{"formula": "MgLi₄P₂", "sg": "Cmmm", "xc": "rev-vdW-DF2", "atomic volume [Å³/atom]": 16.6}
{"formula": "Tl2PdS2", "sg": "Cmc21", "xc": "DFT (r2SCAN)", "atomic volume [Å³/atom]": 24.8}
{"formula": "Ca₄As₂HBr", "sg": "R3̄m", "case": "R3̄m configuration, 20% heteroatomic pairs", "xc": "DFT (PBEsol)", "atomic volume [Å³/atom]": 25.1}
{"formula": "Nb₂NiPt", "sg": "P2/m", "case": "+0.75% (001) biaxial strain", "xc": "DFT (PBEsol)", "atomic volume [Å³/atom]": 15.1}